rhombohedral FrLuSe$_{2}$(11-20) slab (No. 166), 6.2 Å thick film / HSE12s / calculated direct band gap 2.250 eV
tetragonal ZrTa$_{5}$Ir$_{2}$ (No. 115) / PET-OMat-S (machine-learned potential) / formation energy per atom -0.46 eV/atom
Ca2Ag4ZnGa3 (C222), In substituting for Ga (4-fold site), 1 in 9 / GGA-PBEsol / density of states within about 0.4 eV of the Fermi energy 0.464 states/eV per atom
Ti$_{2}$AlC MAX phase (No. 194), Y at the Ti position, substituted fraction x = 1/16 / HSE / density of states within about 0.4 eV of the Fermi energy 0.298 states/eV per atom